Calculated properties

orthorhombic Hf3Co(001) surface (space group Cmcm, orthorhombic) by DFT-r2SCAN -> work function 3.12 eV